In4Sn4Bi3Sb (P-43m, #215) by PET-OMAD-S (machine-learned potential) (remark: doubtful: the cell and its end members may not have kept one structure) → energy of mixing from InSnBi and InSnSb in the F-43m structure -2.632 meV/atom